{"formula": "NaLi2F3", "sg": "P2_1/m, no. 11", "xc": "DFT-PBEsol", "crystal density [g/cm3]": 2.691, "mean nearest-neighbour (NN) spacing [Å]": 2.017, "b-axis lattice constant [Å]": 2.957, "length of lattice vector c [Å]": 7.315, "lattice parameter β (conventional cell) [degrees]": 90.89}
{"formula": "MnNiAl2", "sg": "P4/mmm, no. 123", "xc": "DFT (r2SCAN)", "remark": "doubtful: it includes the strain energy of another functional's geometry", "E_form [eV atom⁻¹]": -0.4}